Q: What does DFT (PBEsol) give for K2S (space group Fm-3m)?
A: The Poisson's ratio (Hill average) is 0.290, the longitudinal speed of sound in a polycrystal is 4.278 km/s, the transverse speed of sound in a polycrystal is 2.328 km/s and the elastic Debye temperature is 242.1 K.

Q: What does r²SCAN+D3(BJ) give for CaRe2O8 (space group #164)?
A: The energy of formation is -2.2 eV/atom.

Q: What does DFT (LDA) give for La2Si2Te (space group #166)?
A: The calculated band gap is 0.0 eV.

Task: estimate the hybrid DFT (HSE06) result for NbRu5Al4 (space group #123).
Answer: density of states within about 0.2 eV of the Fermi level 0.405 states/eV per atom, shear modulus (Hill average) 126.3 GPa, Young's modulus (Hill average) 320.5 GPa, elastic constant C11 418.2 GPa, elastic constant C12 145.3 GPa and elastic constant C13 135.6 GPa

Task: estimate the DFT (PBEsol) result for Li2CdSnTe4 (space group #82).
Answer: bulk modulus 25 GPa

Q: What does PET-OMat-S (machine-learned potential) give for La3YAl8 (space group #156)?
A: The lowest optical phonon at the zone centre (negative if imaginary) is 87.86 cm⁻¹.

Q: What does hybrid DFT (HSE06) give for Sc2CoPd (space group #123)?
A: The energy of formation is -0.8 eV/atom.

Q: What does r²SCAN+D3(BJ) give for In5Al2As4Bi3 (space group #160)?
A: The volume is 30 Å³/atom.

Task: estimate the HISS result for InGaAl3P5 (space group #44) ((001) plane strained biaxially by +1%).
Answer: calculated band gap 2.6 eV

Task: estimate the DFT (r2SCAN) result for AlInO2 (space group #107) (+2% [110] uniaxial strain).
Answer: volume 15 Å³/atom

Q: What does optB88-vdW give for RbNaAg2Te2 (space group P-3m1)?
A: The calculated smallest direct gap is 0.655 eV.

Task: estimate the hybrid DFT (HSE06) result for HfAlC2 (space group #123).
Answer: energy of formation 0.0 eV/atom

Q: What does hybrid DFT (HSE06) give for Mg2Cd2ZnSe5 (space group Imm2)?
A: The calculated band gap is 2.4 eV.

Q: What does PBEsol+DMFT give for FeV2S6 (space group #12)?
A: The largest lasting moment of a d shell in the paramagnet is 0.354 μB, the largest instantaneous moment of a d shell is 1.776 μB and the mass enhancement of the quasiparticles is 1.256.

Task: estimate the DFT (PBEsol) result for Ru3CuAl4 (space group #47).
Answer: bulk modulus 195 GPa

Q: What does DFT (r2SCAN) give for RbLi2YCl6 (space group #148) (external pressure of 6 GPa)?
A: The change in volume is -19.82 %.